Simulation summary

| Compound | Case | Method | Remark | Result |
|---|---|---|---|---|
| a free-standing (111) film of 5 cation layers cut from polar orthorhombic (Pca21) HfO2 | polar axis c, with 1 × (Cl⁻ added on the positive face and H⁺ added on the negative face) per 45 Å² cell | r2SCAN+rVV10 | not checked against measurements | ⟨M–O⟩ bond length of 2-coordinated O at the negative polar (P⁻) termination 2.00 angstrom; ⟨q_Bader⟩ of O bound to 2 cations at the P− face -1.28 e; ⟨M–O⟩ bond length of 3-coordinated O at the negative polar (P⁻) termination 2.14 angstrom; ⟨q_Bader⟩ of O bound to 3 cations at the P− face -1.33 e; ⟨M–O⟩ bond length of 4-coordinated O at the negative polar (P⁻) termination 2.17 angstrom; ⟨q_Bader⟩ of O bound to 4 cations at the P− face -1.33 e |
| free-standing ZrO2 slab (parent phase: polar orthorhombic Pca21, orientation: (001), cation layers: 6) | polar c axis, in-plane lattice parameters relaxed, as-cut surface areas, clean surfaces, faces labeled by the as-cut polarization | r2SCAN+rVV10 | not checked against measurements; the film left that phase as it relaxed, and what it became depends on the search | ⟨M–O⟩ bond length of 2-coordinated O at the negative polar (P⁻) termination 1.99 angstrom; ⟨q_Bader⟩ of O bound to 2 cations at the P− face -1.24 e; ⟨M–O⟩ bond length of 4-coordinated O at the negative polar (P⁻) termination 2.23 angstrom; ⟨q_Bader⟩ of O bound to 4 cations at the P− face -1.38 e |